* CaGa2PdSi (Imm2): r2SCAN λ_ep 0.346, 300 K electron mean free path 10.50 nm
* Al2Mn3Nb (P4/mmm): rMS-RPBEl average DOS within approximately ±0.2 eV of the Fermi level 0.678 states/eV per atom, spin polarization around the Fermi energy -32.57 %, largest atomic spin magnetic moment 2.995 μB
* ordered Si2.5Ge0.5C2 (I-4): LMBJ calculated smallest valence-to-conduction band gap at the same k-point 1.779 eV
* Ag2HgSiSe4 (Pmn21): PBEsol highest zone-center phonon frequency of the computed cell 406.6 1/cm
* AuLaN (P4/nmm): HSE06 atomic volume 18.3 Å^3/atom
* AlMgZr6 (P4/mmm): PET-OMat-S (machine-learned potential) lowest zone-center optical phonon frequency (negative if imaginary) 106.3 1/cm
* AsPSeTe2 (C2/m): PET-OMAD-S+D3(BJ) (machine-learned potential) atomic volume 23.1 Å^3/atom
* AlCo2Ni (P4/mmm), uniaxial [110] strain of -3%: r2SCAN lowest zone-center optical phonon frequency (negative if imaginary) 183.5 1/cm
* PbS2Se3Zn4 (R3m): MACE-MPA-0 (machine-learned potential) C11 74.96 GPa, C12 41.92 GPa, C13 29.43 GPa, C33 91.86 GPa, C44 -15.05 GPa
* Al4As4SeZn (R3m): PBEsol calculated band gap E_g 1.37 eV
* ZrTiV2S8 (C2/m): r²SCAN+D3(BJ) atomic volume 19.1 Å^3/atom
* Ba2Zn3 (P-3m1): r2SCAN bulk resistivity at room temperature 60.9 μΩ cm
* ordered Cd0.75Hg0.25S (R3m): PBEsol (remark: doubtful) average κ_L at 300 K 3.029 W/m·K, lattice contribution to the c-axis thermal conductivity at 300 K 1.758 W/m·K, average κ_L at 300 K (isotopically pure) 3.106 W/m·K
* Ga5InP5Sb (P3m1): LDA atomic volume 22.0 Å^3/atom
* Al3CoIr2Ti3 (P-62m): TM atomic volume 14.5 Å^3/atom
* GeHf2N (P63/mmc): r2SCAN atomic volume 15.2 Å^3/atom